DFT results

SnBaTeO$_{6}$ in P312, no. 149 by HSE06 hybrid DFT => calculated band gap 4.61 eV
Mo2Te3Se in Pm by HSE06 hybrid DFT => calculated band gap 1.22 eV